{"formula": "MgCd4Te2S3", "sg": "Cm", "xc": "BEEF-vdW", "formation energy referenced to the Imm2 phases of MgCd4Te5 and MgCd4S5 [meV/atom]": 34.94}